Computed values

ZrNbNi2Si4 (P4mm) by r2SCAN meta-GGA => lattice constant a 3.603 Å, lattice constant c 8.903 Å, density 5.947 g/cm³, mean distance to the nearest neighbour 2.454 Å, mean distance from Zr to its 12 nearest neighbours 2.878 Å
La2ZnN2 (I4/mmm) by r2SCAN meta-GGA => lattice constant a 3.771 Å, lattice constant c 12.72 Å
InGa5PAs5 (Pm), Al substitutional on Ga (site 4 of 5), site fraction 1/10 by r2SCAN meta-GGA => lattice constant a 6.997 Å, lattice constant b 4.036 Å, lattice constant c 9.872 Å, mean distance from the doped site to its 4 nearest neighbours 2.466 Å, change in volume per atom 0.040 %
Cd5HgO6 (C2/m), Zn substitutional on Cd (site 2 of 3), site fraction 1/15 by r2SCAN meta-GGA => lattice constant a 5.786 Å, lattice constant b 9.992 Å, lattice constant c 5.772 Å, mean distance from the doped site to its 6 nearest neighbours 2.225 Å, change in volume per atom -1.294 %
Nb2Mo3 (R-3m) by r2SCAN meta-GGA => lattice constant a 4.526 Å, lattice constant c 13.95 Å
Rh4NiAuGa2 (P4/mmm), Ge substitutional on Ga (next to 4 Ni and 8 Rh), site fraction 1/8 by DFT (PBEsol) => lattice constant a 4.010 Å, lattice constant c 6.795 Å, mean distance from the doped site to its 12 nearest neighbours 2.636 Å, change in volume per atom 0.042 %
Cd5ZnS6 (Pm) by r2SCAN meta-GGA => lattice constant a 7.105 Å, lattice constant b 4.085 Å, lattice constant c 10.06 Å
Hf5IrGa2 (Fmmm) by r2SCAN meta-GGA => lattice constant a 9.731 Å, lattice constant b 9.740 Å, lattice constant c 12.98 Å
L21 NbRu2Al, Mo substitutional on Ru, site fraction 1/16 by r2SCAN meta-GGA => lattice constant a 6.167 Å, mean distance from the doped site to its 8 nearest neighbours 2.679 Å, change in volume per atom 0.585 %
Y4SiAs2Se (I-4m2), Sb substitutional on Se, site fraction 1/8 by r2SCAN meta-GGA => lattice constant a 5.833 Å, lattice constant c 11.68 Å, mean distance from the doped site to its 6 nearest neighbours 2.975 Å, change in volume per atom 0.806 %
ScTaFe4 (F-43m), Zr substituting for Ta, 1 in 4 by r2SCAN meta-GGA => lattice constant a 6.971 Å, mean distance from the doped site to its 16 nearest neighbours 2.947 Å, change in volume per atom 1.325 %
CaLaPd4Ga2 (P-6m2) by r2SCAN meta-GGA => lattice constant a 4.389 Å, lattice constant c 9.573 Å, density 7.737 g/cm³, mean distance to the nearest neighbour 2.713 Å, shortest distance between two atoms 2.603 Å